dissociation of adsorbed AlH(CH3)2 into adsorbed AlH(CH3) and CH3 on mixed Al/Co-terminated CoAl(110) precovered with 14.3 aluminum atoms per nm², simulation cell of 0.91 nm² in the surface plane by optB88-vdW//rev-vdW-DF2 (remark: the same calculation in rev-vdW-DF2 missed its lab check on clean surfaces' barriers; it may split as it lands) → barrier height from the adsorbed reactant to the transition state 0.15 eV
amorphous indium gallium zinc oxide with an atomic ratio of In:Ga:Zn = 2:1:2, O atom (bonded to 3 In and 1 Ga; 2.72 Å from the defect) at an O vacancy holding two H (charge 0; as two H on metals; the missing O was bonded to 1 In, 1 Ga and 1 Zn; nearest metals Ga at 1.7 Å, Zn at 2.1 Å, In at 2.2 Å, Zn at 3.4 Å and Ga at 3.5 Å) by r²SCAN (remark: such values missed their lab check; a learned potential made the glass) → C_Q (e²qQ/h) of ¹⁷O 2.59 MHz, quadrupolar asymmetry parameter ηQ 0.18
MgZn7Se8 (F-43m), Sb on Se's site, an ordered alloy, on the 16e site with 4 Zn neighbours at a mean 2.47 Å by DD-RSH-CAM → nearest-neighbor Sb-Se distance (charge state +3) 2.65 Å, antimony displacement from the lattice site in the +3 charge state 1.25 Å, nearest-neighbor Sb-Zn distance (charge state +2) 2.65 Å, antimony displacement from the lattice site in the +2 charge state 0.75 Å, nearest-neighbor Sb-Zn distance (charge state +1) 2.60 Å, antimony displacement from the lattice site in the +1 charge state 0.08 Å
(101)-oriented α-cristobalite SiO2 with 4.9 × 10¹⁴ surface NH2 groups/cm², O atom (in O2; bonded to O, and to Si of the surface) of reacted O3 (split into H2NO (with NH2 from the slab, with no bond to the surface) and O2 (on Si)), coverage 0.61 × 10¹⁴ cm⁻² by HSE06 ΔSCF on r2SCAN+rVV10 geometries (remark: its lab check passed, but had no case like this; one of several forms of this termination; the surface is metastable, as it has a lower form; other products may be lower) → O 1s binding energy (referenced to the vacuum level of the adsorbate-free surface, calibrated to one measured line) 537.13 eV, O 1s CLS relative to the substrate component 0.83 eV
the reaction CH3CH2I* → CH3CHI* + H* on Ru(0001) precovered with 4.9 C2H5 per nm², 1.02 nm² cell by RPBE//rev-vdW-DF2 (remark: the layer has a lower arrangement that the search missed; the barrier may be too high, as the path starts above the reactants' lowest state; the layer rearranges into a higher form than its reference, and a lower one may exist; the search may have missed a lower arrangement of the layer; a reactant or product has no intact minimum; the clean surface's value is doubtful) → change in transition-state energy from the clean surface, with both energies relative to the gas 2.46 eV
Si30B8O72 glass (a borosilicate with cation ratio B:Si = 4:15), one H2O molecule by rev-vdW-DF2 on r2SCAN+rVV10 geometries (remark: not checked against measurements; the glass is a bond-switching model; in some cells what the saddle joins is unconfirmed, or the barrier is only a lower bound for its path, or a lower path may be missing) → median permeation activation energy EP (5 cells, maximum along the most favorable pathway through the glass, measured from the free gas) 0.29 eV, median diffusion barrier over 5 cells (highest point on the lowest-barrier path through the glass, relative to the lowest-energy site) 0.96 eV
hydroxylated (-111) face of monoclinic-phase HfO2 bearing 2.3 terminal and 2.3 bridging OH groups per square nanometer, Zr atom (in C7H11NZr; bonded to N and 5 C, and to 4 O of the surface) of the adsorbed product of the step O-H* + O-Zr(C5H5)(NMe2)2* → (O)2Zr(C5H5)(NMe2)* + HNMe2 (earlier: ZrCp(NMe2)3 binds at O-H and loses NMe2 as HNMe2), coverage 0.76 × 10¹⁴ cm⁻² by r2SCAN ΔSCF on r2SCAN+rVV10 geometries (remark: its lab check passed, but had no case like this; its calibration, in a metal, may not carry over; the product may have lower forms; less sure for a transition metal in a compound) → Zr 3d5/2 binding energy (referenced to the vacuum level of the adsorbate-free surface, calibrated to one measured line) 185.94 eV
hafnium nitride (Fm-3m, cubic), Be substitutional on Hf (Be(Hf)), Δμi ≤ 0 and vacancy E_f ≥ 0 as the only bounds on the rich limits, no limits from other compounds by r²SCAN (remark: not checked against measurements) → solution energy of Be under Hf-rich conditions, relative to bulk Be 1.90 eV, solution energy of Be under N-rich conditions, relative to bulk Be 1.02 eV
single Mg adatom at a type-A step edge (square microfacet) of Pd(111) by transition-state theory on RPBE with PBEsol's prefactor (remark: the same calculation in r2SCAN+rVV10 missed its lab check on barriers; the slab's magnetism may be an artefact; the prefactor is assumed, and may be tenfold off) → single-path rate of adatom descent at the step via atomic exchange at 25 °C 5.1e+06 s⁻¹, single-path rate of adatom descent at the step via atomic exchange at 100 °C 7.4e+07 s⁻¹, single-path rate of adatom descent at the step via atomic exchange at 250 °C 1.5e+09 s⁻¹, single-path rate of adatom descent at the step via atomic exchange at 400 °C 8.3e+09 s⁻¹
CH3CHI adsorbed on Mo(110) with an I precoverage of 5.3 nm⁻², simulation cell of 1.12 nm² in the surface plane by RPBE//rev-vdW-DF2 (remark: the same calculation in rev-vdW-DF2 missed its lab check on clean surfaces; the layer rearranges into a higher form than its reference, and a lower one may exist) → formation energy (gas-phase references: CH4, HI, H2) 3.26 eV
an N vacancy with added H near the interface of Al2O3 on Al0.25Ga0.75N(0001), 1.5 Å into the Al0.25Ga0.75N from interface 1, the Ga face, (0001), of Al0.25Ga0.75N against Al2O3 by HSE06 (remark: one site in one model; the defect moves or rebonds away from this site; includes a wider rearrangement of the stack; an unsure charge correction; the passivant doesn't stay bonded at the defect; its depth differs with its charge; not checked against measurements) → E_bind of H (isolated-atom reference, positive = stable against loss of the atom), same charge +3 with and without the atom 0.39 eV, E_bind of H (isolated-atom reference, positive = stable against loss of the atom), same charge +2 with and without the atom 2.07 eV, Eb vs. free H atom (EF = EV of Al0.25Ga0.75N, positive when bound) 3.23 eV, H binding energy Eb (free-atom reference, positive if bound, EF at Al0.25Ga0.75N midgap) 1.37 eV
the gas-phase dissociative ionization e⁻ + BH2(NiPr2) → BH2 + NiPr2⁺ (rearranged) + 2 e⁻ by CCSD(T)//ωB97X-D3(BJ) (remark: not checked against measurements) → thermodynamic threshold energy at 0 K 10.27 eV